DFT results

Ge<sub>2</sub>In<sub>6</sub>O<sub>9</sub>Pt in Fm-3m, for T = 300 K; r2SCAN meta-GGA; frequency ω at which the normalized cumulative κ<sub>L</sub> reaches 50%: 45 1/cm; frequency ω at which the normalized cumulative κ<sub>L</sub> reaches 90%: 164 1/cm
chalcopyrite BeGeP<sub>2</sub>; r2SCAN meta-GGA; effective e<sub>33</sub> along the optimum direction: 0.16 C/m2; maximum longitudinal piezoelectric strain constant: 0.9 pC/N; largest piezoelectric shear constant d: 1.7 pC/N; magnitude of the hydrostatic piezoelectric strain constant: 0.0 pC/N; piezoelectric voltage constant g<sub>33</sub> maximized over crystal orientation: 9.7 mV m/N; max. thickness-mode k²: 0.1 %